r2SCAN+rVV10//rev-vdW-DF2 predicts that solid Ti(C4H10Se)2Cl4 (C4H10Se has SMILES CC[Se]CC) (molecular crystal, space group P21/c, 4 formula units per primitive cell) (remark: the same calculation in rev-vdW-DF2 missed its lab check on differences between like compounds; melting and decomposition are ignored) has a log10 vapour pressure (Pa) at 25 °C of -5.7, a log10 vapour pressure (Pa) at 125 °C of 0.1, a log10 vapour pressure (Pa) at 175 °C of 2.0, a log10 vapour pressure (Pa) at 225 °C of 3.5 and a temperature at which the vapour pressure of the solid reaches 1 Torr of 453 K. r2SCAN+rVV10//rev-vdW-DF2 predicts that solid Fe(C11H16N)2 (C11H16N has SMILES c1cc[c-](CN2CCCCC2)c1) (molecular crystal, space group P21/c, 2 formula units per primitive cell) (remark: the same calculation in rev-vdW-DF2 missed its lab check on differences between like compounds; melting and decomposition are ignored; a very soft mode may overstate the entropy and pressure) has a log10 vapour pressure (Pa) at 25 °C of -8.5, a log10 vapour pressure (Pa) at 175 °C of 0.4, a log10 vapour pressure (Pa) at 225 °C of 2.1, a log10 vapour pressure (Pa) at 275 °C of 3.5 and a temperature at which the vapour pressure of the solid reaches 1 Torr of 499 K. PBE0-D4//rev-vdW-DF2 predicts that the solid phase of Fe3(CO)9Te2 (molecular crystal, space group P-1, 2 formula units per primitive cell) (remark: the same calculation in rev-vdW-DF2 missed its lab check on differences between like compounds; melting and decomposition are ignored; this method overstates metal-organics' vapor pressures, on average over tenfold) has a log10 vapour pressure (Pa) at 25 °C of -4.8, a log10 vapour pressure (Pa) at 50 °C of -3.0, a log10 vapour pressure (Pa) at 100 °C of -0.2, a log10 vapour pressure (Pa) at 150 °C of 1.9 and a temperature at which the vapour pressure of the solid reaches 1 Torr of 430 K. r2SCAN+rVV10//rev-vdW-DF2 gives solid Li2(hmds)2(C4H10O)2 (C4H10O has SMILES CCOCC) (molecular crystal, space group P-4n2, 2 formula units per primitive cell) (remark: the same calculation in rev-vdW-DF2 missed its lab check on differences between like compounds; melting and decomposition are ignored; a very soft mode may overstate the entropy and pressure) a log10 vapour pressure (Pa) at 25 °C of -7.5, a log10 vapour pressure (Pa) at 125 °C of -0.8, a log10 vapour pressure (Pa) at 175 °C of 1.4, a log10 vapour pressure (Pa) at 225 °C of 3.2 and a temperature at which the vapour pressure of the solid reaches 1 Torr of 467 K. rev-vdW-DF2 gives solid CdBr2 (layered structure, space group R-3m, 1 formula unit per primitive cell) (remark: this method missed its lab check on differences between like compounds; melting and decomposition are ignored; the volume may be wrong, to judge by measurements; this functional's sublimation energies depend on the pseudopotentials) a log10 vapour pressure (Pa) at 25 °C of -12.4, a log10 vapour pressure (Pa) at 350 °C of 1.1, a log10 vapour pressure (Pa) at 400 °C of 2.0, a log10 vapour pressure (Pa) at 450 °C of 2.8 and a temperature at which the vapour pressure of the solid reaches 1 Torr of 681 K. PBE0-D4//rev-vdW-DF2 predicts that solid Pb(C9H10NS2)2 (C9H10NS2 has SMILES CN(Cc1ccccc1)C(=S)[S-]) (molecular crystal, space group P2/c, 2 formula units per primitive cell) (remark: the same calculation in rev-vdW-DF2 missed its lab check on differences between like compounds; melting and decomposition are ignored; this method overstates metal-organics' vapor pressures, on average over tenfold) has a log10 vapour pressure (Pa) at 25 °C of -15.6, a log10 vapour pressure (Pa) at 275 °C of 0.4, a log10 vapour pressure (Pa) at 325 °C of 1.9, a log10 vapour pressure (Pa) at 375 °C of 3.2 and a temperature at which the vapour pressure of the solid reaches 1 Torr of 605 K. rev-vdW-DF2 gives solid Fe(C13H9)(C5H5) (C13H9 has SMILES c1ccc2c(c1)cc1cccc[c-]12) (molecular crystal, space group Cmc21, 2 formula units per primitive cell) (remark: this method missed its lab check on differences between like compounds; melting and decomposition are ignored; this method overstates metal-organics' vapor pressures, on average over tenfold; a very soft mode may overstate the entropy and pressure; this functional's sublimation energies depend on the pseudopotentials) a log10 vapour pressure (Pa) at 25 °C of -2.3, a log10 vapour pressure (Pa) at 75 °C of 0.3, a log10 vapour pressure (Pa) at 125 °C of 2.3, a log10 vapour pressure (Pa) at 175 °C of 3.8 and a temperature at which the vapour pressure of the solid reaches 1 Torr of 393 K. r2SCAN-D4//rev-vdW-DF2 gives solid Rh2(C11H19N2)4 (C11H19N2 has SMILES CC(C)(C)c1cc(C(C)(C)C)[n-]n1) (molecular crystal, space group C2/c, 2 formula units per primitive cell) (remark: the same calculation in rev-vdW-DF2 missed its lab check on differences between like compounds; melting and decomposition are ignored; this method overstates metal-organics' vapor pressures, on average over tenfold) a log10 vapour pressure (Pa) at 25 °C of -8.9, a log10 vapour pressure (Pa) at 275 °C of 3.3, a log10 vapour pressure (Pa) at 325 °C of 4.5, a log10 vapour pressure (Pa) at 375 °C of 5.5 and a temperature at which the vapour pressure of the solid reaches 1 Torr of 506 K. r2SCAN-D4//rev-vdW-DF2 gives the Ti(C5H4-tBu)2Cl2 molecular crystal (molecular crystal, space group P212121, 4 formula units per primitive cell) (remark: the same calculation in rev-vdW-DF2 missed its lab check on differences between like compounds; melting and decomposition are ignored; this method overstates metal-organics' vapor pressures, on average over tenfold) a log10 vapour pressure (Pa) at 25 °C of -4.6, a log10 vapour pressure (Pa) at 200 °C of 3.1, a log10 vapour pressure (Pa) at 250 °C of 4.4, a log10 vapour pressure (Pa) at 300 °C of 5.4 and a temperature at which the vapour pressure of the solid reaches 1 Torr of 439 K. rev-vdW-DF2 gives solid Ga2(C4H11OSi)2(CH2SiMe3)4 (C4H11OSi has SMILES C[Si](C)(C)C[O-], CH2SiMe3 has SMILES C[Si](C)(C)[CH2-]) (molecular crystal, space group P-1, 2 formula units per primitive cell) (remark: this method missed its lab check on differences between like compounds; melting and decomposition are ignored; this method overstates metal-organics' vapor pressures, on average over tenfold; this functional's sublimation energies depend on the pseudopotentials) a log10 vapour pressure (Pa) at 25 °C of -8.2, a log10 vapour pressure (Pa) at 150 °C of 0.3, a log10 vapour pressure (Pa) at 200 °C of 2.5, a log10 vapour pressure (Pa) at 250 °C of 4.2 and a temperature at which the vapour pressure of the solid reaches 1 Torr of 464 K. r2SCAN+rVV10//rev-vdW-DF2 gives solid Ru(C20H28) (C20H28 has SMILES CC(C)(C)C([c-]1cccc1)C([c-]1cccc1)C(C)(C)C) (molecular crystal, space group P21212, 2 formula units per primitive cell, an ordered model of a disordered crystal) (remark: the same calculation in rev-vdW-DF2 missed its lab check on differences between like compounds; melting and decomposition are ignored) a log10 vapour pressure (Pa) at 25 °C of -5.7, a log10 vapour pressure (Pa) at 125 °C of -0.3, a log10 vapour pressure (Pa) at 175 °C of 1.5, a log10 vapour pressure (Pa) at 225 °C of 2.9 and a temperature at which the vapour pressure of the solid reaches 1 Torr of 469 K. r2SCAN-D4//rev-vdW-DF2 gives solid B3N9Cl6 (SMILES N#[N+]N1[B-](Cl)(Cl)N([N+]#N)[B-](Cl)(Cl)N([N+]#N)[B-]1(Cl)Cl) (molecular crystal, space group P21/c, 4 formula units per primitive cell) (remark: the same calculation in rev-vdW-DF2 missed its lab check on differences between like compounds; melting and decomposition are ignored; a very soft mode may overstate the entropy and pressure) a log10 vapour pressure (Pa) at 0 °C of 1.2, a log10 vapour pressure (Pa) at 25 °C of 2.6, a log10 vapour pressure (Pa) at 50 °C of 3.7, a log10 vapour pressure (Pa) at 100 °C of 5.6 and a temperature at which the vapour pressure of the solid reaches 1 Torr of 289 K. rev-vdW-DF2 predicts that solid Ti2(iPr-amd)2Cl6 (molecular crystal, space group P21/c, 2 formula units per primitive cell) (remark: this method missed its lab check on differences between like compounds; melting and decomposition are ignored; this method overstates metal-organics' vapor pressures, on average over tenfold; this functional's sublimation energies depend on the pseudopotentials) has a log10 vapour pressure (Pa) at 25 °C of -2.9, a log10 vapour pressure (Pa) at 75 °C of 0.1, a log10 vapour pressure (Pa) at 125 °C of 2.3, a log10 vapour pressure (Pa) at 175 °C of 4.0 and a temperature at which the vapour pressure of the solid reaches 1 Torr of 394 K. r2SCAN-D4//rev-vdW-DF2 gives solid Fe(C8H7F3NOS)2 (C8H7F3NOS has SMILES Cc1nc(C=C([O-])C(F)(F)F)sc1C) (molecular crystal, space group C2/c, 4 formula units per primitive cell) (remark: the same calculation in rev-vdW-DF2 missed its lab check on differences between like compounds; melting and decomposition are ignored; this method overstates metal-organics' vapor pressures, on average over tenfold) a log10 vapour pressure (Pa) at 25 °C of -6.9, a log10 vapour pressure (Pa) at 150 °C of 0.8, a log10 vapour pressure (Pa) at 200 °C of 2.7, a log10 vapour pressure (Pa) at 250 °C of 4.3 and a temperature at which the vapour pressure of the solid reaches 1 Torr of 456 K. rev-vdW-DF2 predicts that solid Au(PCl3)Cl (molecular crystal, space group P21/c, 4 formula units per primitive cell) (remark: this method missed its lab check on differences between like compounds; melting and decomposition are ignored; this functional's sublimation energies depend on the pseudopotentials) has a log10 vapour pressure (Pa) at 25 °C of -1.7, a log10 vapour pressure (Pa) at 75 °C of 0.6, a log10 vapour pressure (Pa) at 125 °C of 2.3, a log10 vapour pressure (Pa) at 175 °C of 3.7 and a temperature at which the vapour pressure of the solid reaches 1 Torr of 391 K. r2SCAN-D4//rev-vdW-DF2 predicts that solid C7H20BNSi (SMILES [BH3-][N+]1([Si](C)(C)C)CCCC1) (molecular crystal, space group P21/c, 4 formula units per primitive cell) (remark: the same calculation in rev-vdW-DF2 missed its lab check on differences between like compounds; melting and decomposition are ignored) has a log10 vapour pressure (Pa) at 25 °C of 1.0, a log10 vapour pressure (Pa) at 50 °C of 2.2, a log10 vapour pressure (Pa) at 100 °C of 4.0, a log10 vapour pressure (Pa) at 150 °C of 5.4 and a temperature at which the vapour pressure of the solid reaches 1 Torr of 322 K. rev-vdW-DF2 predicts that solid Pd(C8H5F3NO)2 (C8H5F3NO has SMILES [O-]C(=Cc1ccccn1)C(F)(F)F) (molecular crystal, space group P-1, 2 formula units per primitive cell) (remark: this method missed its lab check on differences between like compounds; melting and decomposition are ignored; this method overstates metal-organics' vapor pressures, on average over tenfold; a very soft mode may overstate the entropy and pressure; this functional's sublimation energies depend on the pseudopotentials) has a log10 vapour pressure (Pa) at 25 °C of -6.9, a log10 vapour pressure (Pa) at 150 °C of 0.5, a log10 vapour pressure (Pa) at 200 °C of 2.4, a log10 vapour pressure (Pa) at 250 °C of 3.8 and a temperature at which the vapour pressure of the solid reaches 1 Torr of 466 K. rev-vdW-DF2 gives solid C4ClF10Sb (SMILES FC(F)(F)[C](F)(F)[Sb]([Cl])[C](F)(F)C(F)(F)F) (molecular crystal, space group P21/c, 4 formula units per primitive cell) (remark: this method missed its lab check on differences between like compounds; melting and decomposition are ignored; the crystal's bond lengths may be wrong, to judge by measurements; this functional's sublimation energies depend on the pseudopotentials) a log10 vapour pressure (Pa) at -50 °C of -0.6, a log10 vapour pressure (Pa) at 0 °C of 2.6, a log10 vapour pressure (Pa) at 25 °C of 3.8, a log10 vapour pressure (Pa) at 50 °C of 4.8 and a temperature at which the vapour pressure of the solid reaches 1 Torr of 265 K. r2SCAN+rVV10//rev-vdW-DF2 gives the solid phase of Fe2(CO)6(Se2) (molecular crystal, space group P-1, 2 formula units per primitive cell) (remark: the same calculation in rev-vdW-DF2 missed its lab check on differences between like compounds; melting and decomposition are ignored) a log10 vapour pressure (Pa) at 0 °C of -2.2, a log10 vapour pressure (Pa) at 25 °C of -0.7, a log10 vapour pressure (Pa) at 50 °C of 0.6, a log10 vapour pressure (Pa) at 100 °C of 2.7 and a temperature at which the vapour pressure of the solid reaches 1 Torr of 358 K.